First-principles data

AM05 gives CoRhPt₄ (Cmmm) (remark: doubtful: it includes the strain energy of another functional's geometry) a ΔHf of 0.0 eV per atom.
DFT-LDA predicts that PtNO₂F₆ (Cmmm) (uniaxial strain ε = +1.6% along [010]) has a density of states N(E) averaged over approximately EF ± 0.2 eV of 0.731 states/eV per atom, a spin polarization near the Fermi level of -55.60 % and a maximum site-projected spin moment of 0.418 Bohr magnetons.